{"formula": "GaSbSe2Te", "sg": "R3m", "case": "sheet, 1 layer", "xc": "DFT (LDA)", "remark": "doubtful: the gap is so narrow that the bands may be crossed or inverted", "calculated band-gap energy [eV]": 0.04}
{"formula": "ThCl4(110)", "sg": "I4_1/amd", "case": "thickness t = 9.0 Å", "xc": "HSE03", "calculated band-gap energy [eV]": 5.10}
{"formula": "Cu2InScO4", "sg": "P-3m1", "case": "(11-20) surface, 6.5 Å film", "xc": "DFT (LDA)", "calculated band-gap energy [eV]": 0.70}
{"formula": "AlBiSc2O6", "sg": "R3", "xc": "DFT (r2SCAN)", "calculated band-gap energy [eV]": 2.90}
{"formula": "SnCuAg(001)", "sg": "I4/mmm", "case": "thickness t = 19.2 Å", "xc": "DFT (PBE)", "calculated band-gap energy [eV]": 0.00}
{"formula": "TiZr3O8", "sg": "I-42m", "xc": "PW91", "calculated band-gap energy [eV]": 3.45}
{"formula": "SnGeO4(010)", "sg": "Cmmm", "case": "thickness t = 9.8 Å", "xc": "HSE06@PBE", "calculated band-gap energy [eV]": 2.44}
{"formula": "rhombohedral NbKO3", "xc": "RPBE", "calculated band-gap energy [eV]": 2.53}
{"formula": "SnHfPb4Sb2O13", "sg": "Cm", "xc": "PBEsol0", "calculated band-gap energy [eV]": 3.11}
{"formula": "TiBrCl", "sg": "P4/nmm", "xc": "HSEsol", "calculated band-gap energy [eV]": 3.19}
{"formula": "α-quartz SiO2(0001)", "case": "thickness t = 7.4 Å", "expt.": "bulk SiO2 (quartz, P3121): band gap = 9.0 eV (approximate)", "xc": "DFT (PBE)", "calculated band-gap energy [eV]": 3.51}
{"formula": "GaInO3", "sg": "R-3", "expt.": "GaInO3 (β-Ga2O3 type, C2/m): band gap = 3.3 eV (approximate)", "xc": "PBE0@PBE", "calculated band-gap energy [eV]": 4.09}
{"formula": "TiSi4C5", "sg": "Imm2", "xc": "PBEsol0", "calculated band-gap energy [eV]": 2.77}
{"formula": "Ge4S3Se5", "sg": "C2", "xc": "PBE0@PBE", "calculated band-gap energy [eV]": 3.45}
{"formula": "CoMnS2", "sg": "R-3m", "xc": "DFT (LDA)", "calculated band-gap energy [eV]": 0.00}
{"formula": "β-Y2Si2O7(110)", "case": "thickness t = 10.8 Å", "xc": "HSE06@PBE", "calculated band-gap energy [eV]": 5.86}